- YPdGa2 [Cmcm], r²SCAN meta-GGA geometry, axes labelled b, c, a from longest to shortest: LAK product ρλ of resistivity and mean free path (constant mean free path, along a) 14.2 ×10⁻¹⁶ Ω m², product ρλ of resistivity and mean free path (constant mean free path, along b) 17.6 ×10⁻¹⁶ Ω m², product ρλ of resistivity and mean free path (constant mean free path, along c) 16.1 ×10⁻¹⁶ Ω m², product ρλ of resistivity and mean free path (constant mean free path, from the conductivity's mean over directions) 15.8 ×10⁻¹⁶ Ω m²
- LiPtIn2 [Fm-3m], at the r2SCAN equilibrium geometry: HSE06 product ρλ of resistivity and mean free path (constant mean free path) 12.0 ×10⁻¹⁶ Ω m²
- Zr3Au2Al [Fd-3m], at the r2SCAN equilibrium geometry: HSE06 product ρλ of resistivity and mean free path (constant mean free path) 32.6 ×10⁻¹⁶ Ω m²
- Ni5Ge3 [C2/c], r2SCAN-relaxed structure, c < b < a: r2SCAN + SOC product ρλ of resistivity and mean free path (constant mean free path, from the conductivity's mean over directions) 14.1 ×10⁻¹⁶ Ω m²
- ZrSi2 [Cmcm]: r2SCAN + SOC (remark: not checked against measurements) product ρλ of resistivity and mean free path (constant mean free path, along a) 22.1 ×10⁻¹⁶ Ω m², product ρλ of resistivity and mean free path (constant mean free path, along b) 41.2 ×10⁻¹⁶ Ω m², product ρλ of resistivity and mean free path (constant mean free path, along c) 18.4 ×10⁻¹⁶ Ω m², product ρλ of resistivity and mean free path (constant mean free path, averaged over directions) 24.2 ×10⁻¹⁶ Ω m²
- LiMgPdSn [F-43m], at the r2SCAN equilibrium geometry: PBEsol product ρλ of resistivity and mean free path (constant mean free path) 12.0 ×10⁻¹⁶ Ω m²
- LaNiGa2 [Cmmm], r²SCAN meta-GGA geometry, axes labelled b, c, a from longest to shortest: HSE06 product ρλ of resistivity and mean free path (constant mean free path, along a) 10.7 ×10⁻¹⁶ Ω m², product ρλ of resistivity and mean free path (constant mean free path, along b) 50.8 ×10⁻¹⁶ Ω m², product ρλ of resistivity and mean free path (constant mean free path, along c) 9.10 ×10⁻¹⁶ Ω m², product ρλ of resistivity and mean free path (constant mean free path, from the conductivity's mean over directions) 13.5 ×10⁻¹⁶ Ω m²
- LuPd2Si [Pnma], r2SCAN-relaxed structure, c < b < a: r2SCAN + SOC product ρλ of resistivity and mean free path (constant mean free path, along a) 36.1 ×10⁻¹⁶ Ω m², product ρλ of resistivity and mean free path (constant mean free path, along b) 19.1 ×10⁻¹⁶ Ω m², product ρλ of resistivity and mean free path (constant mean free path, along c) 45.5 ×10⁻¹⁶ Ω m², product ρλ of resistivity and mean free path (constant mean free path, from the conductivity's mean over directions) 29.4 ×10⁻¹⁶ Ω m²
- YCu4Al8 [I4/mmm], at the r2SCAN equilibrium geometry: r2SCAN + SOC product ρλ of resistivity and mean free path (constant mean free path, along a) 17.9 ×10⁻¹⁶ Ω m², product ρλ of resistivity and mean free path (constant mean free path, along c) 16.6 ×10⁻¹⁶ Ω m², product ρλ of resistivity and mean free path (constant mean free path, from the conductivity's mean over directions) 17.4 ×10⁻¹⁶ Ω m²
- SrAg [Pnma], structure optimized with r2SCAN, axes chosen so that a > c > b: LAK product ρλ of resistivity and mean free path (constant mean free path, along a) 19.7 ×10⁻¹⁶ Ω m², product ρλ of resistivity and mean free path (constant mean free path, along b) 17.6 ×10⁻¹⁶ Ω m², product ρλ of resistivity and mean free path (constant mean free path, along c) 32.4 ×10⁻¹⁶ Ω m², product ρλ of resistivity and mean free path (constant mean free path, from the conductivity's mean over directions) 21.6 ×10⁻¹⁶ Ω m²
- Rh2Si [Pnma]: r2SCAN (remark: not checked against measurements) product ρλ of resistivity and mean free path (constant mean free path, along a) 15.5 ×10⁻¹⁶ Ω m², product ρλ of resistivity and mean free path (constant mean free path, along b) 16.0 ×10⁻¹⁶ Ω m², product ρλ of resistivity and mean free path (constant mean free path, along c) 11.4 ×10⁻¹⁶ Ω m², product ρλ of resistivity and mean free path (constant mean free path, averaged over directions) 14.0 ×10⁻¹⁶ Ω m²
- Ba5Ga5Sn [P-6m2], at the r2SCAN equilibrium geometry: r2SCAN + SOC product ρλ of resistivity and mean free path (constant mean free path, along a) 36.3 ×10⁻¹⁶ Ω m², product ρλ of resistivity and mean free path (constant mean free path, along c) 44.2 ×10⁻¹⁶ Ω m², product ρλ of resistivity and mean free path (constant mean free path, from the conductivity's mean over directions) 38.6 ×10⁻¹⁶ Ω m²
- YAgSb2 [P4/nmm], at the r2SCAN equilibrium geometry: LAK product ρλ of resistivity and mean free path (constant mean free path, along a) 18.0 ×10⁻¹⁶ Ω m², product ρλ of resistivity and mean free path (constant mean free path, along c) 79.9 ×10⁻¹⁶ Ω m², product ρλ of resistivity and mean free path (constant mean free path, from the conductivity's mean over directions) 24.3 ×10⁻¹⁶ Ω m²
- LiPt2 [Fd-3m], r2SCAN structure: PBEsol product ρλ of resistivity and mean free path (constant mean free path) 12.7 ×10⁻¹⁶ Ω m²
- Ti2TlC [P6_3/mmc], at the r2SCAN equilibrium geometry: r2SCAN product ρλ of resistivity and mean free path (constant mean free path, along a) 15.2 ×10⁻¹⁶ Ω m², product ρλ of resistivity and mean free path (constant mean free path, along c) 71.5 ×10⁻¹⁶ Ω m², product ρλ of resistivity and mean free path (constant mean free path, from the conductivity's mean over directions) 20.6 ×10⁻¹⁶ Ω m²
- KSn2 [P6_3/mmc], at the r2SCAN equilibrium geometry: r2SCAN product ρλ of resistivity and mean free path (constant mean free path, along a) 16.4 ×10⁻¹⁶ Ω m², product ρλ of resistivity and mean free path (constant mean free path, along c) 18.4 ×10⁻¹⁶ Ω m², product ρλ of resistivity and mean free path (constant mean free path, from the conductivity's mean over directions) 17.0 ×10⁻¹⁶ Ω m²
- HfMoP [P-62m], at the r2SCAN equilibrium geometry: r2SCAN + SOC product ρλ of resistivity and mean free path (constant mean free path, along a) 44.9 ×10⁻¹⁶ Ω m², product ρλ of resistivity and mean free path (constant mean free path, along c) 16.9 ×10⁻¹⁶ Ω m², product ρλ of resistivity and mean free path (constant mean free path, from the conductivity's mean over directions) 28.9 ×10⁻¹⁶ Ω m²
- 6R-CaSi2: RPBE (remark: not checked against measurements) product ρλ of resistivity and mean free path (constant mean free path, along a) 37.9 ×10⁻¹⁶ Ω m², product ρλ of resistivity and mean free path (constant mean free path, along c) 75.2 ×10⁻¹⁶ Ω m², product ρλ of resistivity and mean free path (constant mean free path, averaged over directions) 45.4 ×10⁻¹⁶ Ω m²
- NaCl-type SnP: LAK (remark: not checked against measurements) product ρλ of resistivity and mean free path (constant mean free path) 9.39 ×10⁻¹⁶ Ω m²
- CaCdGe [P-62m], r2SCAN structure: r2SCAN (remark: its Fermi surface is small, so slight doping could change this greatly) product ρλ of resistivity and mean free path (constant mean free path, along a) 339 ×10⁻¹⁶ Ω m², product ρλ of resistivity and mean free path (constant mean free path, along c) 223 ×10⁻¹⁶ Ω m², product ρλ of resistivity and mean free path (constant mean free path, from the conductivity's mean over directions) 289 ×10⁻¹⁶ Ω m²
- HfNiP [Pnma], r2SCAN structure, axes b < a < c: PBEsol product ρλ of resistivity and mean free path (constant mean free path, along a) 15.0 ×10⁻¹⁶ Ω m², product ρλ of resistivity and mean free path (constant mean free path, along b) 29.3 ×10⁻¹⁶ Ω m², product ρλ of resistivity and mean free path (constant mean free path, along c) 22.2 ×10⁻¹⁶ Ω m², product ρλ of resistivity and mean free path (constant mean free path, from the conductivity's mean over directions) 20.6 ×10⁻¹⁶ Ω m²
- YNiGa4 [Cmcm], r²SCAN meta-GGA geometry, axes labelled b, c, a from longest to shortest: LAK product ρλ of resistivity and mean free path (constant mean free path, along a) 12.8 ×10⁻¹⁶ Ω m², product ρλ of resistivity and mean free path (constant mean free path, along b) 26.6 ×10⁻¹⁶ Ω m², product ρλ of resistivity and mean free path (constant mean free path, along c) 13.9 ×10⁻¹⁶ Ω m², product ρλ of resistivity and mean free path (constant mean free path, from the conductivity's mean over directions) 16.0 ×10⁻¹⁶ Ω m²
- NaBa2O [Cmme], r²SCAN meta-GGA geometry, axes labelled b, c, a from longest to shortest: r2SCAN + SOC (remark: without dispersion, so weakly bound layers or chains may lie too far apart) product ρλ of resistivity and mean free path (constant mean free path, along a) 40.1 ×10⁻¹⁶ Ω m², product ρλ of resistivity and mean free path (constant mean free path, along b) 32.8 ×10⁻¹⁶ Ω m², product ρλ of resistivity and mean free path (constant mean free path, along c) 48.6 ×10⁻¹⁶ Ω m², product ρλ of resistivity and mean free path (constant mean free path, from the conductivity's mean over directions) 39.4 ×10⁻¹⁶ Ω m²
- LaCuSn [P6_3/mmc], at the r2SCAN equilibrium geometry: PBEsol product ρλ of resistivity and mean free path (constant mean free path, along a) 39.1 ×10⁻¹⁶ Ω m², product ρλ of resistivity and mean free path (constant mean free path, along c) 84.7 ×10⁻¹⁶ Ω m², product ρλ of resistivity and mean free path (constant mean free path, from the conductivity's mean over directions) 47.7 ×10⁻¹⁶ Ω m²
- Lu5Au2Te2 [Cmce], r2SCAN structure, axes b < c < a: LAK (remark: without dispersion, so weakly bound layers or chains may lie too far apart) product ρλ of resistivity and mean free path (constant mean free path, along a) 82.6 ×10⁻¹⁶ Ω m², product ρλ of resistivity and mean free path (constant mean free path, along b) 32.4 ×10⁻¹⁶ Ω m², product ρλ of resistivity and mean free path (constant mean free path, along c) 25.5 ×10⁻¹⁶ Ω m², product ρλ of resistivity and mean free path (constant mean free path, from the conductivity's mean over directions) 36.5 ×10⁻¹⁶ Ω m²
- damiaoite (PtIn2): r2SCAN (remark: not checked against measurements) product ρλ of resistivity and mean free path (constant mean free path) 9.51 ×10⁻¹⁶ Ω m²
- Li3Tl [Fm-3m], at the r2SCAN equilibrium geometry: LAK product ρλ of resistivity and mean free path (constant mean free path) 10.3 ×10⁻¹⁶ Ω m²
- LuNi4B [P6/mmm]: HSE06 (remark: not checked against measurements; this method has a lower state, which isn't used) product ρλ of resistivity and mean free path (constant mean free path, along a) 25.5 ×10⁻¹⁶ Ω m², product ρλ of resistivity and mean free path (constant mean free path, along c) 9.40 ×10⁻¹⁶ Ω m², product ρλ of resistivity and mean free path (constant mean free path, averaged over directions) 16.2 ×10⁻¹⁶ Ω m²
- 211 MAX phase Nb2AlC: r2SCAN (remark: not checked against measurements) product ρλ of resistivity and mean free path (constant mean free path, along a) 9.93 ×10⁻¹⁶ Ω m², product ρλ of resistivity and mean free path (constant mean free path, along c) 42.0 ×10⁻¹⁶ Ω m², product ρλ of resistivity and mean free path (constant mean free path, averaged over directions) 13.3 ×10⁻¹⁶ Ω m²
- Sc2Pt [Pnma], structure optimized with r2SCAN, axes chosen so that c > a > b: PBEsol product ρλ of resistivity and mean free path (constant mean free path, along a) 33.0 ×10⁻¹⁶ Ω m², product ρλ of resistivity and mean free path (constant mean free path, along b) 15.5 ×10⁻¹⁶ Ω m², product ρλ of resistivity and mean free path (constant mean free path, along c) 19.9 ×10⁻¹⁶ Ω m², product ρλ of resistivity and mean free path (constant mean free path, from the conductivity's mean over directions) 20.7 ×10⁻¹⁶ Ω m²
- ordered PtCd0.5Zn0.5 [P4/mmm]: HSE06 (remark: not checked against measurements) product ρλ of resistivity and mean free path (constant mean free path, along a) 13.9 ×10⁻¹⁶ Ω m², product ρλ of resistivity and mean free path (constant mean free path, along c) 9.41 ×10⁻¹⁶ Ω m², product ρλ of resistivity and mean free path (constant mean free path, averaged over directions) 12.0 ×10⁻¹⁶ Ω m²
- SrTl2 [P63/mmc], r2SCAN structure: PBEsol product ρλ of resistivity and mean free path (constant mean free path, along a) 35.6 ×10⁻¹⁶ Ω m², product ρλ of resistivity and mean free path (constant mean free path, along c) 35.8 ×10⁻¹⁶ Ω m², product ρλ of resistivity and mean free path (constant mean free path, from the conductivity's mean over directions) 35.7 ×10⁻¹⁶ Ω m²